Simulation summary

Crystal  Space group  Functional  Density [g/cm³]  Energy above competing phases [meV/atom]  Cohesive energy [eV/atom]
Ba3PtZrSe3S3  Cc  r²SCAN  5.48  67  4.95